Simulation summary

compound & system & method & remark & result \\
\hline
initially clean asymmetric-dimer Ge(100)-p(2×2) with HF added to a coverage of 0.8 × 10¹⁴ cm⁻² & recoil ejection of F from the surface, outermost F atom with 1 F-Ge bond to the surface, 5.239 eV recoil along the outward surface normal, 1.28 nm² cell, 0 K, single trajectory & r2SCAN molecular dynamics & - & displacement of F along the outward surface normal after 7.73 fs 0.53 Å; displacement of F along the outward surface normal after 16.61 fs 1.04 Å; displacement of F along the outward surface normal after 27.11 fs 1.53 Å; displacement of F along the outward surface normal after 40.61 fs 2.04 Å; displacement of F along the outward surface normal after 55.61 fs 2.55 Å \\
fluorinated monoclinic HfO2(001), with 7.6 bridging F per nm², then modified (added HF: 0.9 per nm²) & recoil ejection of F from the surface, outermost F atom with 1 F-Hf bond to the surface, 8.155 eV recoil along the outward surface normal, 1.06 nm² cell, 0 K, single trajectory & r2SCAN molecular dynamics & the fragment may still share charge with the slab where its flight was stopped & displacement of F along the outward surface normal after 6.09 fs 0.54 Å; displacement of F along the outward surface normal after 12.93 fs 1.07 Å; displacement of F along the outward surface normal after 19.37 fs 1.51 Å; displacement of F along the outward surface normal after 28.06 fs 2.04 Å; displacement of F along the outward surface normal after 37.06 fs 2.53 Å; displacement of F along the outward surface normal after 47.56 fs 3.05 Å \\
m-ZrO$_{2}$($\bar{1}$11) fluorinated to 18.0 F atoms/nm² & recoil ejection of F from the surface, outermost F atom with 1 F-Zr bond to the surface, 7.175 eV recoil along the outward surface normal, 1.33 nm² cell, 0 K, single trajectory & r2SCAN molecular dynamics & - & displacement of F along the outward surface normal after 6.56 fs 0.54 Å; displacement of F along the outward surface normal after 14.32 fs 1.07 Å; displacement of F along the outward surface normal after 22.14 fs 1.50 Å; displacement of F along the outward surface normal after 33.57 fs 2.03 Å; displacement of F along the outward surface normal after 47.31 fs 2.55 Å; displacement of F along the outward surface normal after 62.81 fs 3.07 Å \\
F-modified Cu(111) (6.1 F nm⁻² added to the bare surface) & recoil ejection of F from the surface, single trajectory, topmost F bonded to 3 Cu atoms of the slab and given 4.32 eV of kinetic energy along the outward normal, 0.66 nm² supercell, T = 0 K & r2SCAN molecular dynamics & - & displacement of F along the outward surface normal after 8.32 fs 0.53 Å; displacement of F along the outward surface normal after 18.15 fs 1.06 Å; displacement of F along the outward surface normal after 28.29 fs 1.50 Å; displacement of F along the outward surface normal after 43.67 fs 2.03 Å; displacement of F along the outward surface normal after 62.07 fs 2.57 Å \\